| Compound | Symmetry | System | Functional | Result |
|---|---|---|---|---|
| lead bismuth aluminum telluride (PbBiAlTe4) | P-3m1 | - | r2SCAN+rVV10 | density 6.50 g/cm³; cohesive energy 3.11 eV/atom; states at Fermi level 0.108 per eV per atom |
| barium platinum phosphide (BaPtP) | P63/mmc | wavelength: 633, thickness: 10 | r2SCAN, for the best-conducting or the mean polarisation | energy of the lowest plasmon for the best-conducting or the mean polarisation 2.96 eV |
| NaMnSb | Cmcm | - | r2SCAN+rVV10 | magnetic moment 0.00 μB/atom |
| sodium barium oxide (NaBa2O) | I4/mcm | - | r2SCAN+rVV10 | magnetic moment 0.00 μB/atom |
| LiGa2SbO6 | R3 | - | PBE | electron mass in the lightest direction 0.28 mₑ; electron mass in the heaviest direction 0.30 mₑ; density-of-states mass of the electrons 0.29 mₑ; electrons' distance to the next band at their edge 4.41 eV; electrons' least distance to the next band, among the states near their edge 4.29 eV; hole mass in the lightest direction 2.73 mₑ |
| iridium copper boride (Ir4CuB2) | Immm | - | r²SCAN | density 17.00 g/cm³; energy above competing phases 60 meV/atom; cohesive energy 6.51 eV/atom; states at Fermi level 0.56 per eV per atom |
| barium palladium silicide (BaPdSi) | Pnma | - | a learned potential, on a structure that the potential relaxed and DFT didn't | volume by a learned potential, on a structure that it relaxed and DFT didn't 26.00 Å³ per atom; formation energy by a learned potential, on a structure that it relaxed and DFT didn't -0.666 eV per atom; energy above rivals by a learned potential, on a structure that it relaxed and DFT didn't 91 meV per atom |
| potassium selenide (KSe) | P-62m | - | r²SCAN | volume 34.8 Å³/atom |
| InSBr | Pmmn | - | r²SCAN | density-of-states mass of the electrons 0.89 mₑ; electron mass in the lightest direction 0.36 mₑ; electron mass in the heaviest direction 0.89 mₑ; electrons' distance to the next band at their edge 0.02 eV; density-of-states mass of the holes 2.24 mₑ; hole mass in the lightest direction 0.42 mₑ |
| CsSiPTe | P21/c | - | r2SCAN+rVV10 | density 4.33 g/cm³; energy above competing phases 118 meV/atom; cohesive energy 3.46 eV/atom |
| SrGeOSe2 | P212121 | - | r²SCAN | magnetic moment 0.00 μB/atom |
| intermetallic ScNbRu2 | Fm-3m | - | r²SCAN | volume 15.9 Å³/atom |
| hafnium mercury boride (Hf3HgB4) | Pmmm | - | phonons alone in r2SCAN, at 300 K | mean free path of electrons at 300 K in r2SCAN 23.7 nm |
| lanthanum copper bromide (La2Cu2Br) | P-6m2 | - | r2SCAN+rVV10 | volume 25.5 Å³/atom |
| intermetallic Rh2AgSn | Fm-3m | - | r²SCAN | magnetic moment 0.00 μB/atom |
| intermetallic Re2Zn | P63/mmc | - | r²SCAN | volume 14.5 Å³/atom |